Computed values

reaction Ti(CH3)2(Cp)* → Ti(CH3)2* + (Cp)* on Si/Ti-terminated C54-TiSi2(131) (axes a < b < c) by optB88-vdW//rev-vdW-DF2 (remark: this method puts whole depositions too far uphill) => reaction energy (each species adsorbed separately) -0.49 eV
antiparallel bilayer of CdI2-type ZnI2 in AbC CbA stacking, site letters run upward through the stack, cations lowercase and anions uppercase by r²SCAN+rVV10 (remark: not checked against measurements) => energy relative to AbC AcB stacking 67.63 meV per unit cell, interlayer spacing between the facing atomic planes 4.247 Å
AlTa2C [P6_3/mmc, hexagonal], vacancy-mediated migration of La, substitutional on the Al site, paired with V_Al by PBEsol on r²SCAN geometries (remark: the same calculation in r2SCAN missed its lab check; an upper bound; diffusion in real samples may be far faster) => activation energy of diffusion with equilibrium vacancies (against bulk Al) 3.17 eV
a-In-Ga-O (cation ratio In:Ga = 1:2), Ga atom (bonded to 4 O; 3.25 Å from the defect) at interstitial H (charge -1; as H on metal; nearest metals In at 1.8 Å, Ga at 1.9 Å, Ga at 2.6 Å, In at 2.7 Å and Ga at 3.2 Å) by HSE06 on r²SCAN geometries (remark: such values missed their lab check; a learned potential made the glass; usually not the lowest form at this charge) => quadrupole coupling C_Q of ⁷¹Ga -10.2 MHz
substitutional Si on the C site near the SiO2/4H-SiC(1-100) interface, 4H-SiC region, 5.6 Å from interface no. 1, 4 Si in the site's first coordination shell by TASK (remark: one site in one model; the same calculation in HSE06 missed its lab check) => effective correlation energy U (charge +1) 0.35 eV
near-interface V_As in a pseudomorphic In0.5Ga0.5As/InP(001) heterostructure, 0.8 Å into In0.5Ga0.5As from interface 1, local environment 1 Ga + 3 In by HSE06 hybrid DFT (remark: one site in one model; one charge is only metastable; this method missed its lab check) => transition level above valence band of InP (+3/+1) 0.19 eV, transition level below conduction band of InP (+3/+1) 1.13 eV, transition level above valence band of In0.5Ga0.5As (+2/+1) -0.50 eV, transition level below conduction band of In0.5Ga0.5As (+2/+1) 1.02 eV, transition level above valence band of InP (+2/+1) -0.04 eV, transition level below conduction band of InP (+2/+1) 1.36 eV
α-aluminum(III) oxide, Ge(Al)–Y(Al) complex, charge -1, atom: Ge with 6 O at 2.06 to 2.32 Å, part of the defect by r²SCAN ΔSCF (remark: such values missed their lab check) => core-level Ge 2p binding-energy shift (relative to Ge on Al's site at charge +1) -3.03 eV, initial-state part of the Ge 2p shift (relative to Ge on Al's site at charge +1) -2.91 eV, final-state (screening) part of the Ge 2p shift (relative to Ge on Al's site at charge +1) -0.12 eV
alpha-quartz SiO2 [P3221], Cd on Si's site, charge +2, spin 2, about C2 symmetry, nucleus: Si with 4 O at 1.60 to 1.63 Å, 3.59 Å from the atom with the most spin, mean of 2 alike by HSE06 hybrid DFT (remark: a lower, rearranged state exists; the ground state is unsure) => net spin on the atom (in its Voronoi cell) 0.000 electrons, net p spin on the atom (in its PAW sphere) -0.001 electrons
gas-phase formation of NbClI4 and Al(CH3)2I from NbI5 and Al(CH3)2Cl via ligand exchange by collision-limit rate theory on ωB97M-V//ωB97X-D3(BJ) (remark: not checked against measurements; no saddle was found, and the real rate may be far lower; one step's saddle wasn't found in DFT) => log10 of an upper bound on the reaction probability per collision (100 °C, high-pressure limit) -0.2, log10 of an upper bound on the reaction probability per collision (200 °C, high-pressure limit) -0.2, log10 of an upper bound on the reaction probability per collision (300 °C, high-pressure limit) -0.2, log10 of an upper bound on the reaction probability per collision (400 °C, high-pressure limit) -0.1
clean InAs(111)B-2×2, reaction H2O(g) → OH* + H* (dissociative adsorption) at two atoms of one trimer (bare As and bare As), 1.92 nm² cell by transition-state theory on rev-vdW-DF2//r²SCAN+rVV10 (remark: r2SCAN+rVV10 missed its lab check on barriers) => log10 of the rate of crossing the barrier in s⁻¹ (from the gas at 1 Torr, per free site, 400 °C) -5.7, log10 of the rate of crossing the barrier in s⁻¹ (from the gas at 1 Torr, per free site, 550 °C) -4.1, log10 of the rate of crossing the barrier in s⁻¹ (from the gas at 1 Torr, per free site, 700 °C) -3.0
short-circuited TiN(111)/wz-Al0.67Sc0.33N(0001)/TiN(111) heterostructure with each electrode terminated by its Ti plane, 8 cation planes thick, ordered alloy with zigzag chains of the rarer cation, rock-salt TiN strained to fit the film, abrupt single-domain model, polarized from bottom to top, with one added N atom in the layer of cation plane 6 from the bottom, one per 55 Å², neutral cell by PBEsol on r²SCAN+rVV10 geometries (remark: not checked against measurements; the electrode is strained by up to 5.6%) => formation energy of the added N (relative to N2 at 0 K, uncorrected) 2.31 eV
amorphous Ga2O3, O atom (bonded to 3 Ga at 1.86 to 1.90 Å), defect-free, quenched sample 6 by LAK on r²SCAN geometries (remark: such values missed their lab check; a learned potential made the glass) => quadrupole coupling C_Q of ¹⁷O 5.92 MHz
amorphous mixed oxide of indium, gallium and zinc in the atomic proportions 2:1:2, In atom (neighbours O at 2.16, 2.25, 2.31, 2.33 and 2.34 Å; H at 1.87 Å; nearest metal Zn at 2.88 Å; 1.87 Å from the defect) at an O vacancy holding one H (charge -1; as H on metal; the missing O was bonded to 1 In, 1 Ga and 1 Zn; nearest metals Ga at 1.8 Å, Zn at 1.9 Å, Zn at 2.5 Å, In at 2.7 Å and Ga at 3.6 Å) by HSE06 on r²SCAN geometries (remark: such values missed their lab check, which had only other elements; a learned potential made the glass; it may ionize in a larger cell; metals trap two of the electrons, and in HSE06 such forms are almost never as stable as charge +1) => quadrupole coupling C_Q of ¹¹⁵In -164 MHz, field-gradient asymmetry η 0.41
Ge(100)(2×1) with every dimer capped by OH on one atom and H on the other, the OH groups all on the same side of the row, recoil ejection of H from the surface, H atom 0.66 Å below the topmost atom, with 1 H-Ge bond to the surface, recoil along the outward surface normal, 1.28 nm² cell, 0 K by r2SCAN meta-GGA => length of its H-Ge bond to the surface (before the kick) 1.54 Å, Bader charge of the kicked H (before the kick) -0.26 e
HfO2 [Pca21], Zr on Hf's site, charge -1, spin 1/2, about C1 symmetry, nucleus: Hf with 7 O at 2.06 to 2.22 Å, 3.51 Å from the atom with the most spin by PBEsol on HSE06 geometries (remark: hardly checked against measurements for such a metal; the electron may be partly the host's own; the isotropic part lacks core polarization) => isotropic ¹⁷⁷Hf hyperfine coupling a 27.2 MHz, axial ¹⁷⁷Hf hyperfine coupling b (A∥ = a + 2b) -0.96 MHz
GaP (F-43m) with a substitutional tin concentration of 1.5×10²¹ cm⁻³ (6.25% of the gallium sublattice), periodic dopants in the neutral charge state, lattice vectors of the r2SCAN-relaxed undoped host, spin-orbit effects omitted by HSE06 on r²SCAN geometries (remark: not checked against measurements) => band velocity relative to the undoped band's (corrected for the array's band folding, at the Fermi surface) 1, spectral weight kept by the unfolded band (at the Fermi surface) 88 %, share of the band on Sn (at the Fermi surface) 12 %, share of the band on the replaced atom before doping (at the Fermi surface) 3.8 %
cubic diamond (carbon), Mo(C) center, charge +1, spin 1/2, about C2v symmetry, nucleus: C with 4 C at 1.50 to 1.56 Å, 2.57 Å from the atom with the most spin, mean of 4 alike by HSE06 hybrid DFT => principal ¹³C hyperfine value (smallest in size) 25.8 MHz, principal ¹³C hyperfine value (middle in size) 26.0 MHz, principal ¹³C hyperfine value (largest in size) 33.3 MHz, core-polarization part of the isotropic ¹³C hyperfine coupling -1.53 MHz
O-doped wurtzite AlN with O on 6.25% of anion sites and charge-compensating vacancies on 2.08% of cation sites, (0001) film at -3% biaxial strain, Al47N45O3 cell, uniform polarization reversal through the layered hexagonal structure by r²SCAN+rVV10 (remark: not checked against measurements) => switching barrier 656.0 meV per formula unit, energy of the reversed state relative to the start, with the dopants left in place 0.0 meV per formula unit
bare AlN(10-10) following chlorine adsorption, 13.0 × 10¹⁴ cm⁻² Cl added, reaction 1/2 Cl2(g) → Cl(surface), periodic surface cell, 0.93 nm² in area by RPBE//r²SCAN+rVV10 (remark: not checked against measurements; a rebuilt layer, which a real surface needn't reach) => mean reaction energy (from zero up to this coverage) -0.96 eV, mean reaction energy (from 8.6 per nm² up to this coverage) 0.03 eV
bare β-Si3N4(0001), C atom (in C4H9Si; bonded to 2 H and Si, and to Si of the surface; one of 3 alike) of reacted SiMe4 (split into C4H9Si (on Si) and 3 × H (on N)), coverage 0.67 per nm² by PBEsol ΔSCF on r²SCAN+rVV10 geometries (remark: its lab check passed, but had no case like this; the surface is metastable, as it has a lower form; other products may be lower) => core-level C 1s binding energy (from the vacuum level of the adsorbate-free surface, calibrated to one measured line) 289.57 eV
the reaction Si2H6* → 2 SiH3* on Si-terminated tetragonal WSi2(112) precovered with 12.9 O per nm², 1.24 nm² cell by RPBE//rev-vdW-DF2 (remark: not checked against measurements; the surface itself rearranges; may include a further rebuilding of the surface) => reaction energy (each species adsorbed separately) 0.43 eV
clean Mo(110) surface, gain peak (mostly the C-H stretch of CH2 bonded to three Mo) in the infrared difference spectrum (after less before, reacting groups only, field normal to the surface, 20 cm-1 line width) of the step Me* → CH2* + H* (earlier: Me is adsorbed alone), computational cell 1.1 nm² in area by r²SCAN+rVV10 (remark: not checked against measurements; the product may have lower forms) => infrared intensity gained (per cell, as that of one line of the same height) 1.8 km/mol
one Ne atom on free-standing monolayer 1H-MoS2 with a vacancy of one Mo and three of its S neighbours (cut from the upper face) by transition-state theory on rev-vdW-DF2 on r²SCAN+rVV10 geometries (remark: not checked against measurements; the defect has reconstructed, with an atom moved to another site; rough, by a factor of ten or more; no tunnelling) => log10 of the rate of crossing the barrier through the sheet in s⁻¹ (per opening, from the gas at 1 bar, 25 °C) -40.6, log10 of the rate of crossing the barrier through the sheet in s⁻¹ (per opening, from the gas at 1 bar, 400 °C) -14.4
AlH2F adsorbed on Al/Ru-terminated RuAl(110) by detailed balance with unit sticking on optB88-vdW//rev-vdW-DF2 (remark: the same calculation in rev-vdW-DF2 missed its lab check on binding energies) => log10 of the desorption rate constant in s⁻¹ (200 °C) -21.4, log10 of the desorption rate constant in s⁻¹ (300 °C) -14.9, log10 of the desorption rate constant in s⁻¹ (400 °C) -10.3
antipolar orthorhombic (Pbca) ZrO2 with Zn on 3.12% of the cation sites and W on 3.12% of the cation sites, stress-free, one quasi-random Zr30ZnWO64 cell by r²SCAN+rVV10 => effective coordination number of O 3.4, mean bond length of O 2.135 Å
amorphous Ga-Zn oxide (Ga:Zn = 2:1), Zn atom (bonded to 5 O; to 4 O without the defect; 2.62 Å from the defect) (the lower in shift of 2 such) at interstitial H (charge +1; as a hydroxyl; nearest metals Ga at 2.3 Å, Zn at 2.6 Å, Zn at 2.6 Å, Ga at 3.0 Å and Zn at 3.3 Å) by r2SCAN meta-GGA (remark: not checked against measurements; a learned potential made the glass; without the cell's charged background, about 0.2 eV higher per unit of positive charge; with the core hole its sign may differ) => initial-state Zn 1s binding-energy shift (relative to its element's mean in the defect-free film) 0.22 eV, initial-state Zn 1s binding-energy shift (relative to the same atom without the defect) 0.19 eV
a single Zr adatom on Ir(111) by RPBE (remark: the same calculation in r2SCAN+rVV10 missed its lab check on metal adatoms) => adsorption energy from the free atom (negative if bound) -7.131 eV
Zn atom inserted into amorphous GeO2, charge +2, Fermi level at the gap centre, ⟨lowest-energy site⟩ averaged over the simulation cells by r2SCAN meta-GGA (remark: not checked against measurements; a learned potential made the glass) => solution energy (against bulk Zn) -0.78 eV, solution energy (against a free Zn atom) -2.25 eV
adsorbate-free In0.5Ga0.5As(110), etch step (*As)(*Br)GaBr2 → the surface without it + GaBr3(g) (GaBr3 leaving; once the site has reacted with 3 Br2), simulation box with 1.46 nm² in-plane area by r²SCAN+rVV10 (remark: its k-points omit Γ, so the gap may be too wide; the alloy is an ordered stand-in) => highest occupied level of the slab (before the step, relative to vacuum) -5.97 eV, lowest unoccupied level of the slab (before the step, relative to vacuum) -4.44 eV, highest occupied level of the slab (after the step, with any gaseous product gone, relative to vacuum) -5.53 eV, lowest unoccupied level of the slab (after the step, with any gaseous product gone, relative to vacuum) -4.02 eV
2H-MoTe2 [P63/mmc], Ce on Mo's site by DD-RSH-CAM (remark: not checked against measurements) => lowest stable charge -2 e
In3AlAs4 [P-43m], interstitial Pt, an ordered alloy, with the pure elements as reservoirs by rev-vdW-DF2 with HSE06 band edges (remark: a lower state may be missing; not checked against measurements) => formation energy with Fermi level in mid gap 1.42 eV, most stable charge with Fermi level in mid gap 0.00 e
amorphous mixed oxide of indium, gallium and zinc in the atomic proportions 5:1:3, In atom (bonded to 5 O; 3.67 Å from the defect) at an O vacancy (charge +2; the missing O was bonded to 2 In and 1 Ga; nearest metals In at 1.4 Å, In at 2.5 Å, Zn at 2.9 Å, Ga at 3.0 Å and Zn at 3.3 Å) by r2SCAN meta-GGA (remark: such values missed their lab check, which had only other elements; a learned potential made the glass; includes a lasting rearrangement of the glass) => quadrupole coupling C_Q of ¹¹⁵In 246 MHz, field-gradient asymmetry η 0.40